Computed values

- rhombohedral Ba-Cu-Ga compound BaCu2Ga [R-3m, #166], relaxed using the r2SCAN functional: LAK + Boltzmann transport with a constant mean free path (remark: the same calculation in r2SCAN missed its lab check; so anisotropic that a polycrystal's value can lie far from the mean) ordinary weak-field Hall coefficient at 295 K (negative if electron-like) (field along a) 0.470 ×10⁻¹⁰ m³/C, ordinary weak-field Hall coefficient at 295 K (negative if electron-like) (field along c) 3.85 ×10⁻¹⁰ m³/C, ordinary weak-field Hall coefficient at 295 K (negative if electron-like) (averaged over directions) 1.60 ×10⁻¹⁰ m³/C
- orthorhombic yttrium iridium silicide YIrSi [Pnma, #62], structure optimized with r2SCAN, axes chosen so that c > a > b: r2SCAN + SOC + Boltzmann transport with a constant relaxation time (remark: the same calculation in r2SCAN missed its lab check on Hall coefficients for a constant mean free path; the mean Hall coefficient's sign depends on the scattering that is assumed) ordinary weak-field Hall coefficient at 295 K (negative if electron-like) (field along a) 3.55 ×10⁻¹⁰ m³/C, ordinary weak-field Hall coefficient at 295 K (negative if electron-like) (field along b) 1.94 ×10⁻¹⁰ m³/C, ordinary weak-field Hall coefficient at 295 K (negative if electron-like) (field along c) -2.92 ×10⁻¹⁰ m³/C, ordinary weak-field Hall coefficient at 295 K (negative if electron-like) (averaged over directions) 0.855 ×10⁻¹⁰ m³/C
- tetragonal Ba-Hg-Tl compound BaHg2Tl2 [P4_2/mnm, #136], relaxed using the r2SCAN functional: PBEsol + Boltzmann transport with a constant mean free path (remark: the same calculation in r2SCAN missed its lab check; the mean Hall coefficient's sign depends on the scattering that is assumed) ordinary weak-field Hall coefficient at 295 K (negative if electron-like) (field along a) -4.43 ×10⁻¹⁰ m³/C, ordinary weak-field Hall coefficient at 295 K (negative if electron-like) (field along c) 5.66 ×10⁻¹⁰ m³/C, ordinary weak-field Hall coefficient at 295 K (negative if electron-like) (averaged over directions) -1.06 ×10⁻¹⁰ m³/C
- tetragonal calcium platinum germanide CaPt2Ge2 [P4/nmm, #129], relaxed using the r2SCAN functional: LAK + Boltzmann transport with a constant relaxation time (remark: the same calculation in r2SCAN missed its lab check on Hall coefficients for a constant mean free path; the mean Hall coefficient's sign depends on the scattering that is assumed; so anisotropic that a polycrystal's value can lie far from the mean) ordinary weak-field Hall coefficient at 295 K (negative if electron-like) (field along a) -0.409 ×10⁻¹⁰ m³/C, ordinary weak-field Hall coefficient at 295 K (negative if electron-like) (field along c) -0.412 ×10⁻¹⁰ m³/C, ordinary weak-field Hall coefficient at 295 K (negative if electron-like) (averaged over directions) -0.410 ×10⁻¹⁰ m³/C
- A15 Nb3Pt, relaxed using the r2SCAN functional: LAK + Boltzmann transport with a constant mean free path (remark: the same calculation in r2SCAN missed its lab check; the lattice has imaginary phonons at 295 K in one or more functionals; the mean Hall coefficient's sign depends on the scattering that is assumed) ordinary weak-field Hall coefficient at 295 K (negative if electron-like) -1.18 ×10⁻¹⁰ m³/C
- cubic Na-Cd-Pb compound Na2CdPb [F-43m, #216]: r2SCAN + Boltzmann transport with electron-phonon scattering (remark: this method missed its lab check on Hall coefficients for a constant mean free path) ordinary weak-field Hall coefficient at 295 K (negative if electron-like) -50.4 ×10⁻¹⁰ m³/C, phonon-limited Hall mobility at 295 K 230 cm²/(V s)
- tetragonal tantalum telluride TaTe4 [P4/mcc, #124], relaxed using the r2SCAN functional: r2SCAN + Boltzmann transport with a constant mean free path (remark: this method missed its lab check; without dispersion, so weakly bound layers or chains may lie too far apart; so anisotropic that a polycrystal's value can lie far from the mean) ordinary weak-field Hall coefficient at 295 K (negative if electron-like) (field along a) -6.72 ×10⁻¹⁰ m³/C, ordinary weak-field Hall coefficient at 295 K (negative if electron-like) (field along c) -27.2 ×10⁻¹⁰ m³/C, ordinary weak-field Hall coefficient at 295 K (negative if electron-like) (averaged over directions) -13.6 ×10⁻¹⁰ m³/C
- hexagonal Ba-Ga-Sn compound Ba5Ga5Sn [P-6m2, #187], relaxed using the r2SCAN functional: PBEsol + Boltzmann transport with a constant mean free path (remark: the same calculation in r2SCAN missed its lab check; may not be converged) ordinary weak-field Hall coefficient at 295 K (negative if electron-like) (field along a) 19.1 ×10⁻¹⁰ m³/C, ordinary weak-field Hall coefficient at 295 K (negative if electron-like) (field along c) -6.13 ×10⁻¹⁰ m³/C, ordinary weak-field Hall coefficient at 295 K (negative if electron-like) (averaged over directions) 10.7 ×10⁻¹⁰ m³/C
- cubic ordered Mg0.5Zn0.5Ag [Fm-3m, #225], relaxed using the r2SCAN functional: PBEsol + Boltzmann transport with a constant mean free path (remark: the same calculation in r2SCAN missed its lab check) ordinary weak-field Hall coefficient at 295 K (negative if electron-like) 0.538 ×10⁻¹⁰ m³/C
- cubic nickel hydride NiH [Fm-3m, #225], relaxed using the r2SCAN functional: HSE06 + Boltzmann transport with a constant mean free path (remark: the same calculation in r2SCAN missed its lab check) ordinary weak-field Hall coefficient at 295 K (negative if electron-like) -0.214 ×10⁻¹⁰ m³/C
- LuB2C2 [P4/mbm], r2SCAN structure: r2SCAN + SOC + Boltzmann transport with a constant relaxation time (remark: the same calculation in r2SCAN missed its lab check on Hall coefficients for a constant mean free path) ordinary weak-field Hall coefficient at 295 K (negative if electron-like) (field along a) -2.36 ×10⁻¹⁰ m³/C, ordinary weak-field Hall coefficient at 295 K (negative if electron-like) (field along c) -2.88 ×10⁻¹⁰ m³/C, ordinary weak-field Hall coefficient at 295 K (negative if electron-like) (averaged over directions) -2.53 ×10⁻¹⁰ m³/C
- tetragonal palladium thallium arsenide Pd5TlAs [P4/mmm, #123], relaxed using the r2SCAN functional: LAK + Boltzmann transport with a constant mean free path (remark: the same calculation in r2SCAN missed its lab check; a component's sign depends on the scattering that is assumed) ordinary weak-field Hall coefficient at 295 K (negative if electron-like) (field along a) 0.057 ×10⁻¹⁰ m³/C, ordinary weak-field Hall coefficient at 295 K (negative if electron-like) (field along c) 6.85 ×10⁻¹⁰ m³/C, ordinary weak-field Hall coefficient at 295 K (negative if electron-like) (averaged over directions) 2.32 ×10⁻¹⁰ m³/C
- BaCuBi [P63/mmc], r2SCAN structure: PBEsol + Boltzmann transport with a constant relaxation time (remark: the same calculation in r2SCAN missed its lab check on Hall coefficients for a constant mean free path; without dispersion, so weakly bound layers or chains may lie too far apart; its Fermi surface is small, so slight doping could change this greatly; it has a gap, or nearly one, in some functional, so may be no metal; so anisotropic that a polycrystal's value can lie far from the mean) ordinary weak-field Hall coefficient at 295 K (negative if electron-like) (field along a) 300 ×10⁻¹⁰ m³/C, ordinary weak-field Hall coefficient at 295 K (negative if electron-like) (field along c) 688 ×10⁻¹⁰ m³/C, ordinary weak-field Hall coefficient at 295 K (negative if electron-like) (averaged over directions) 429 ×10⁻¹⁰ m³/C
- tetragonal zirconium telluride Zr3Te [I-4, #82], relaxed using the r2SCAN functional: HSE06 + Boltzmann transport with a constant relaxation time (remark: the same calculation in r2SCAN missed its lab check on Hall coefficients for a constant mean free path) ordinary weak-field Hall coefficient at 295 K (negative if electron-like) (field along a) 1.76 ×10⁻¹⁰ m³/C, ordinary weak-field Hall coefficient at 295 K (negative if electron-like) (field along c) 8.27 ×10⁻¹⁰ m³/C, ordinary weak-field Hall coefficient at 295 K (negative if electron-like) (averaged over directions) 3.93 ×10⁻¹⁰ m³/C
- trigonal copper phosphide Cu3P [P-3m1, #164], relaxed using the r2SCAN functional: PBEsol + Boltzmann transport with a constant mean free path (remark: the same calculation in r2SCAN missed its lab check; the lattice has imaginary phonons at 295 K in one or more functionals; a component's sign depends on the scattering that is assumed) ordinary weak-field Hall coefficient at 295 K (negative if electron-like) (field along a) 0.704 ×10⁻¹⁰ m³/C, ordinary weak-field Hall coefficient at 295 K (negative if electron-like) (field along c) 3.45 ×10⁻¹⁰ m³/C, ordinary weak-field Hall coefficient at 295 K (negative if electron-like) (averaged over directions) 1.62 ×10⁻¹⁰ m³/C
- orthorhombic molybdenum platinum silicide MoPt2Si3 [Pmc2_1, #26], after r2SCAN structural relaxation, unit cell with a < c < b: r2SCAN + SOC + Boltzmann transport with a constant relaxation time (remark: the same calculation in r2SCAN missed its lab check on Hall coefficients for a constant mean free path; so anisotropic that a polycrystal's value can lie far from the mean) ordinary weak-field Hall coefficient at 295 K (negative if electron-like) (field along a) -7.66 ×10⁻¹⁰ m³/C, ordinary weak-field Hall coefficient at 295 K (negative if electron-like) (field along b) 0.898 ×10⁻¹⁰ m³/C, ordinary weak-field Hall coefficient at 295 K (negative if electron-like) (field along c) 1.41 ×10⁻¹⁰ m³/C, ordinary weak-field Hall coefficient at 295 K (negative if electron-like) (averaged over directions) -1.79 ×10⁻¹⁰ m³/C